Simulation summary

[r2SCAN+rVV10] unsupported 8-cation-layer (101) slab cleaved from ferroelectric o-HfO₂ (Pca21), polar axis ∥ c, surface O-to-F exchange (2 F per O) at a coverage of 3 exchanged O per 36 Å² on each face (remark: not checked against measurements; it may have no barrier to the lower form; only metastable): effective coordination number (ECoN) of cation layer 7 from the positive polar face = 6.6, effective coordination number (ECoN) of cation layer 8 from the positive polar face = 5.8
[r2SCAN+rVV10] a free-standing (011) film of 12 cation layers cut from polar orthorhombic (Pca21) ZrO2, polar axis c, bare, faces named by its polarization as cut (remark: not checked against measurements; the film left that phase as it relaxed, and what it became depends on the search): effective coordination number (ECoN) of cation layer 7 from the positive polar face = 6.3, effective coordination number (ECoN) of cation layer 8 from the positive polar face = 6.2, effective coordination number (ECoN) of cation layer 9 from the positive polar face = 6.4, effective coordination number (ECoN) of cation layer 10 from the positive polar face = 6.2, effective coordination number (ECoN) of cation layer 11 from the positive polar face = 6.5, effective coordination number (ECoN) of cation layer 12 from the positive polar face = 5.6
[r2SCAN+rVV10] unsupported 7-cation-layer (001) slab cleaved from ferroelectric o-Hf₀.₅Zr₀.₅O₂ (Pca21), bulk P ∥ c, alternating Hf/Zr planes, unpassivated, faces labeled by P as cut (remark: not checked against measurements; the film left that phase as it relaxed, and what it became depends on the search): effective coordination number (ECoN) of cation layer 7 from the positive polar face = 4.9